We ran DFT (PBEsol) on SnRuSr2O6 in P4/mmm, No. 123 and found that its net spin moment is 0.06 μ_B/atom. We ran r2SCAN+rVV10 on Ni8Co2MnFe in P-31m, No. 162 and found that its net spin moment is 1.30 μ_B/atom. When Cr2TaBC in Pmc21, No. 26 (on the lattice of TaMo2BC) is calculated with DFT-LDA, the net spin moment is 0.00 μ_B/atom. When Ag2Ni4MoTi in P-4m2, No. 115 is calculated with r2SCAN+rVV10, the net spin moment is 0.52 μ_B/atom.